Computed values

Compound & System & Method & Remark & Highest Hirshfeld spin population on one lone H on the central Ge & Hirshfeld spin population on the bis(trimethylsilyl)amido ligand \\
\hline
gaseous GeH3(hmds)⁻ & doublet, anion of: (bis(trimethylsilyl)amino)germane & ωB97X-D3(BJ) & the ion is at best metastable & 0.17 & 0.28 \\